## GaAs (F-43m) with 6.25% of the As atoms replaced by Ge (1.4×10²¹ cm⁻³), neutral dopants in a periodic supercell, undoped r2SCAN lattice parameters, without SOC
LAK on r2SCAN geometries results
remark: not checked against measurements
CBM-referenced L-valley energy of the dopant-free host: 0.276 eV
change in L-valley energy upon doping, measured from the conduction band edge: -0.034 eV

## SiGe (F-43m) with 6.25% of the Ge atoms replaced by Sb (1.5×10²¹ cm⁻³), ordered-alloy model without spin-orbit coupling, periodic arrangement of neutral dopant atoms, undoped bulk r2SCAN cell dimensions
r²SCAN results
remark: not checked against measurements
CBM-referenced L-valley energy of the dopant-free host: 0.421 eV
change in L-valley energy upon doping, measured from the conduction band edge: 0.019 eV

## SiGe (F-43m) with Sn on 1.56% of the Ge sites (3.7×10²⁰ cm⁻³), ordered alloy, periodic array of neutral dopants, at the undoped r2SCAN lattice, no spin-orbit coupling
r²SCAN results
remark: not checked against measurements
CBM-referenced L-valley energy of the dopant-free host: 0.421 eV
change in L-valley energy upon doping, measured from the conduction band edge: -0.001 eV

## SiGe (F-43m) with Al on 6.25% of the Si sites (1.5×10²¹ cm⁻³), ordered alloy, periodic array of neutral dopants, at the undoped r2SCAN lattice, no spin-orbit coupling
r²SCAN results
remark: not checked against measurements
CBM-referenced L-valley energy of the dopant-free host: 0.421 eV
change in L-valley energy upon doping, measured from the conduction band edge: 0.064 eV

## SiGe (F-43m) with B on 0.926% of the Ge sites (2.2×10²⁰ cm⁻³), ordered alloy, periodic array of neutral dopants, at the undoped r2SCAN lattice, no spin-orbit coupling
TASK on r2SCAN geometries results
remark: not checked against measurements
CBM-referenced L-valley energy of the dopant-free host: 0.541 eV
change in L-valley energy upon doping, measured from the conduction band edge: -0.006 eV

## SiGe (F-43m) with Tl on 6.25% of the Si sites (1.5×10²¹ cm⁻³), ordered alloy, periodic array of neutral dopants, at the undoped r2SCAN lattice, no spin-orbit coupling
r²SCAN results
remark: not checked against measurements
CBM-referenced L-valley energy of the dopant-free host: 0.421 eV
change in L-valley energy upon doping, measured from the conduction band edge: 0.029 eV

## C-substituted GaAs (F-43m, 3.12% C occupancy on the Ga site, 6.9×10²⁰ cm⁻³), neutral dopants in a periodic supercell, undoped r2SCAN lattice parameters, without SOC
HSE06 on r2SCAN geometries results
remark: not checked against measurements; its carriers are neither clearly free nor bound
CBM-referenced L-valley energy of the dopant-free host: 0.411 eV

## SiGe (F-43m) with 6.25% of the Ge atoms replaced by Ga (1.5×10²¹ cm⁻³), ordered-alloy model without spin-orbit coupling, periodic arrangement of neutral dopant atoms, undoped bulk r2SCAN cell dimensions
TASK on r2SCAN geometries results
remark: not checked against measurements
CBM-referenced L-valley energy of the dopant-free host: 0.541 eV
change in L-valley energy upon doping, measured from the conduction band edge: 0.034 eV

## SiGe (F-43m) with 6.25% of the Si atoms replaced by Bi (1.5×10²¹ cm⁻³), ordered-alloy model without spin-orbit coupling, periodic arrangement of neutral dopant atoms, undoped bulk r2SCAN cell dimensions
LAK on r2SCAN geometries results
remark: not checked against measurements
CBM-referenced L-valley energy of the dopant-free host: 0.450 eV

## GaAs (F-43m) with 6.25% of the Ga atoms replaced by Cd (1.4×10²¹ cm⁻³), neutral dopants in a periodic supercell, undoped r2SCAN lattice parameters, without SOC
r²SCAN results
remark: not checked against measurements
CBM-referenced L-valley energy of the dopant-free host: 0.411 eV
change in L-valley energy upon doping, measured from the conduction band edge: -0.003 eV

## Sn-substituted GaAs (F-43m, 3.7% Sn occupancy on the Ga site, 8.1×10²⁰ cm⁻³), neutral dopants in a periodic supercell, undoped r2SCAN lattice parameters, without SOC
TASK on r2SCAN geometries results
remark: not checked against measurements
CBM-referenced L-valley energy of the dopant-free host: 0.337 eV
change in L-valley energy upon doping, measured from the conduction band edge: 0.013 eV

## GaAs (F-43m) with 6.25% of the Ga atoms replaced by B (1.4×10²¹ cm⁻³), neutral dopants in a periodic supercell, undoped r2SCAN lattice parameters, without SOC
LAK on r2SCAN geometries results
remark: not checked against measurements
CBM-referenced L-valley energy of the dopant-free host: 0.276 eV
change in L-valley energy upon doping, measured from the conduction band edge: 0.058 eV

## GaAs (F-43m) with 6.25% of the As atoms replaced by Bi (1.4×10²¹ cm⁻³), neutral dopants in a periodic supercell, undoped r2SCAN lattice parameters, without SOC
r²SCAN results
remark: not checked against measurements
CBM-referenced L-valley energy of the dopant-free host: 0.411 eV
change in L-valley energy upon doping, measured from the conduction band edge: -0.019 eV

## SiGe (F-43m) with 6.25% of the Si atoms replaced by B (1.5×10²¹ cm⁻³), ordered-alloy model without spin-orbit coupling, periodic arrangement of neutral dopant atoms, undoped bulk r2SCAN cell dimensions
HSE06 on r2SCAN geometries results
remark: not checked against measurements
CBM-referenced L-valley energy of the dopant-free host: 0.426 eV
change in L-valley energy upon doping, measured from the conduction band edge: -0.045 eV

## Bi-substituted SiGe (F-43m, 1.56% Bi occupancy on the Si site, 3.7×10²⁰ cm⁻³), ordered-alloy model without spin-orbit coupling, periodic arrangement of neutral dopant atoms, undoped bulk r2SCAN cell dimensions
r²SCAN results
remark: not checked against measurements
CBM-referenced L-valley energy of the dopant-free host: 0.421 eV
change in L-valley energy upon doping, measured from the conduction band edge: -0.023 eV

## Al-substituted SiGe (F-43m, 1.56% Al occupancy on the Si site, 3.7×10²⁰ cm⁻³), ordered-alloy model without spin-orbit coupling, periodic arrangement of neutral dopant atoms, undoped bulk r2SCAN cell dimensions
r²SCAN results
remark: not checked against measurements
CBM-referenced L-valley energy of the dopant-free host: 0.421 eV
change in L-valley energy upon doping, measured from the conduction band edge: 0.000 eV